At the ωB97M-V//ωB97X-D3(BJ) level, formation of the Br⁺ fragment ion from gaseous AlBr₂⁺ by neutral loss of AlBr (remark: not checked against measurements) shows a dissociation energy at 0 K of 6.35 eV. According to ωB97M-V//ωB97X-D3(BJ), the gas-phase dissociation Zr(tBu)Cl3⁻ → Zr(tBu)Cl2⁻ (rearranged) + Cl (remark: not checked against measurements; a ground state's spin is unsure; spin-contaminated) has a dissociation energy at 0 K of 5.40 eV. At the ωB97M-V//ωB97X-D3(BJ) level, the gas-phase dissociation MoO(NMe2)⁺ → Mo(NMe2)⁺ + O (remark: not checked against measurements) shows a dissociation energy at 0 K of 5.58 eV. At the ωB97M-V//ωB97X-D3(BJ) level, the gas-phase dissociation OiPr⁺ (rearranged) → MeCHO⁺ + CH3 (parent molecule: isopropoxyl radical) (remark: not checked against measurements) shows a dissociation energy at 0 K of 4.80 eV. According to ωB97M-V//ωB97X-D3(BJ), the gas-phase dissociation BMe2(NMe3)⁺ → BMe(NMe3) + CH3⁺ (remark: not checked against measurements) has a dissociation energy at 0 K of 9.28 eV. At the ωB97M-V//ωB97X-D3(BJ) level, formation of the Cl⁺ fragment ion from gaseous SiOCl(OH)⁺ by neutral loss of SiO(OH) (remark: not checked against measurements) shows a dissociation energy at 0 K of 7.03 eV. According to ωB97M-V//ωB97X-D3(BJ), the gas-phase dissociation Rh(iPr-amd)(CO)⁺ → Rh(CO) + iPr-amd⁺ (rearranged) (iPr-amd: N,N'-diisopropylacetamidinato) (remark: not checked against measurements) has a dissociation energy at 0 K of 1.96 eV. According to ωB97M-V//ωB97X-D3(BJ), the gas-phase dissociation IrF6⁻ → IrF5⁻ + F (remark: not checked against measurements; far from the other functionals; includes a large, rough spin-orbit shift) has a dissociation energy at 0 K of 3.79 eV.